First-principles data

r²SCAN + T-matrix and Boltzmann transport gives Sb on B's site in BN in F-43m (charge +1, 1 unpaired electron, no free-carrier scattering) (remark: this method missed its lab check on dopants that give free carriers; the defect's scattering is probably a little low; leaves out scattering by the defect's spin or reorientation) a κ<sub>L</sub> at 300 K with 1 × 10¹⁷ defects/cm³ of 808 W m⁻¹ K⁻¹, a phonon thermal conductivity at 300 K and a defect density of 1 × 10¹⁸ cm⁻³ of 769 W m⁻¹ K⁻¹, a phonon thermal conductivity at 300 K and a defect density of 1 × 10¹⁹ cm⁻³ of 607 W m⁻¹ K⁻¹, a κ<sub>L</sub> at 300 K with 1 × 10²⁰ defects/cm³ of 260 W m⁻¹ K⁻¹ and a lattice thermal conductivity (LTC) with 1 × 10^21 defects/cm^3 at T = 300 K of 65.3 W m⁻¹ K⁻¹.